When the reaction Cl* + H* → HCl(g) (recombinative desorption) with one atom from each of two neighbouring top atoms that aren't dimerised (SiH-Cl and SiH-H) on otherwise H-terminated Si(001)-2×1 with +1.5% in-plane strain (2.44 nm² cell) is calculated with transition-state theory on rev-vdW-DF2//r²SCAN+rVV10 (remark: r2SCAN+rVV10 missed its lab check on barriers; a lower path may exist), the log10 k (k in s⁻¹) at 400 °C is -1.5, the log10 k (k in s⁻¹) at 600 °C is 1.8, the log10 k (k in s⁻¹) at 800 °C is 3.9 and the log10 k (k in s⁻¹) at 1000 °C is 5.3.
When the reaction SiHCl3(g) → SiCl3* + H* (dissociative adsorption) at neighbouring atoms of two dimers in one row (bare Ge and bare Ge) on clean Si(001)-2×1 (2.36 nm² cell) is calculated with transition-state theory on rev-vdW-DF2//r²SCAN+rVV10 (remark: r2SCAN+rVV10 missed its lab check on barriers; a state with two lone dangling bonds may have a lower, spin-polarized form), the log₁₀ of the first-order rate constant for reaction from the adsorbed state, in s⁻¹, at 800 °C is 9.9 and the log₁₀ of the first-order rate constant for reaction from the adsorbed state, in s⁻¹, at 1000 °C is 10.2.
When the reaction O-SiH(NMe2)2* → O-SiH2(NMe2)* + MeN=CH2 (β-hydride elimination; following O-H* + SiH(NMe2)3 → O-SiH(NMe2)2* + HNMe2; the grafted Si is bonded to one O of the surface) on amorphous SiO2 with 4.1 OH per nm² (1.45 nm² cell) is calculated with transition-state theory on ωB97M-V//r²SCAN+rVV10 with a CCSD(T) cluster correction (remark: not checked against measurements; one patch of a glass that a learned potential made), the log10 k (k in s⁻¹) at 100 °C is -31.5, the log10 k (k in s⁻¹) at 200 °C is -22.3, the log10 k (k in s⁻¹) at 300 °C is -16.3 and the log10 k (k in s⁻¹) at 400 °C is -12.1.